Simulation summary

WC predicts that a (010)-oriented surface of RhPd₅ in Cmmm (11.6 Å slab) has a work function φ of 5.06 eV.
LDA gives a (001)-oriented surface of Pt₆Pd₅Ga in Immm (5.8 Å slab) a work function φ of 5.55 eV.
optB86b-vdW predicts that a slab cut parallel to the (010) plane of TiNi₅ (thickness ~10 Å, Cu replacing the outermost Ni atoms) has a work function φ of 4.72 eV.
TM predicts that a slab cut parallel to the (001) plane of WMoIrAg (slab thickness of about 10 Å, surface indexed in the ordered cell) has a work function φ of 4.34 eV.
HISS predicts that a (10-10)-oriented surface of chromium monogermanide in P6/mmm (18.6 Å slab) (remark: doubtful) has a work function φ of 4.26 eV.
PBEsol gives a (100)-oriented surface of TiVGe in Pnma (6.6 Å slab) (remark: doubtful: the cells may be in different spin or electronic states, so their differences needn't come from the stated change) a work function φ of 3.22 eV.
TM predicts that a slab cut parallel to the (001) plane of HfTaSi (thickness ≈ 7 Å, indices referred to the ordered cell, Ti substituted for the outermost Hf) has a work function φ of 3.77 eV.
HSEsol gives a (110)-oriented surface of Sc₃BiTe₂ in I4/mmm (8.8 Å slab) a work function φ of 3.30 eV.
r2SCAN gives the (100) surface of LaAg2SnGe in I4mm (4.4 Å film) a work function φ of 3.91 eV.
PBEsol predicts that the (101) surface of NiCu2Zn3 in P4/mmm (10.4 Å film) has a work function φ of 4.42 eV.
PBEsol gives a (10-10)-oriented surface of Mn₂AlO₆ in P-31m (4.1 Å slab) (remark: doubtful) a work function φ of 5.68 eV.
r2SCAN predicts that a (100)-oriented surface of Sc₂Al₃Ge₂ in C2/m (4.8 Å slab) has a work function φ of 4.09 eV.
PBEsol gives a (110)-oriented surface of fcc zirconium (7.9 Å slab) a work function φ of 3.30 eV. As measured, Zr (P63/mmc) has a work function of 4.05 eV (thermionic).
r2SCAN gives a (110)-oriented surface of Ta₂Ir₂AlSb in I-42d (10.7 Å slab) a work function φ of 4.38 eV.
vdW-DF-cx predicts that the (101) surface of La2SbO2 in I4/mmm (11.5 Å film) (remark: doubtful: the cells may differ in a second way, such as a distortion that only some of them made, so their differences needn't come from the stated change) has a work function φ of 1.71 eV.
r2SCAN gives a (010)-oriented surface of Ca₃YHf₂As₆ in C2/m (11.9 Å slab) a work function φ of 4.66 eV.
r2SCAN gives the (110) surface of Ir2PdGa3 in P4/mmm (6.2 Å film) a work function φ of 4.85 eV.
BEEF-vdW predicts that a (001)-oriented surface of Ir₂NiO₆ in P4₂/mnm (18.5 Å slab) has a work function φ of 6.15 eV.
AM05 gives the (110) surface of Mn2CoZn in F-43m (4.0 Å film) a work function φ of 3.68 eV.
r2SCAN predicts that a (100) film of MoIr8 (about 8 Å thick ({110} on the underlying cubic axes), with Pt for the outermost Ir) has a work function φ of 5.22 eV.
LDA gives a (10-10)-oriented surface of Y₃AsS₂ in P-3m1 (13.6 Å slab) a work function φ of 3.61 eV.
LDA gives a (10-10)-oriented surface of NiAs-type aluminium phosphide (18.6 Å slab) a work function φ of 5.76 eV.
PBEsol+SOC gives a (010)-oriented surface of HfTiNiSi₃ in Amm2 (3.7 Å slab) a work function φ of 4.27 eV.
PBEsol predicts that a (101)-oriented surface of tetragonal triuranium silicide (7.3 Å slab) has a work function φ of 3.43 eV.
HSE06 gives a (110)-oriented surface of ScPtPdIn in F-43m (9.2 Å slab) a work function φ of 4.06 eV.
TASK predicts that the (110) surface of IrNiGe2 in Pmc21 (9.1 Å film) has a work function φ of 4.42 eV.
OFR2 predicts that a (101)-oriented surface of LaNi₄Si₂ in I4/mcm (12.8 Å slab) has a work function φ of 3.53 eV.
r2SCAN predicts that the (10-10) surface of delafossite CuGaO2 in R-3m (6.9 Å film) has a work function φ of 5.72 eV.
r2SCAN+SOC predicts that I substituting for Te (next to 3 Cu and 2 Ti) in a sheet of Cu2TiTe3 (8.33% I) (remark: doubtful) has a work function φ of 4.19 eV.
PBEsol gives a (001)-oriented surface of La₃NPBi in P2₁/m (9.3 Å slab) a work function φ of 2.91 eV.
r2SCAN gives a slab cut parallel to the (001) plane of Sr₃Rh₄Zn₂ (thickness ≈ 8 Å, indices referred to the ordered cell, Pt substituted for the outermost Rh) a work function φ of 2.86 eV.
HSE06 predicts that a (100) film of BaCoSi2 (about 10 Å thick (on the ordered crystal's own axes), with Ca for the outermost Ba) has a work function φ of 3.82 eV.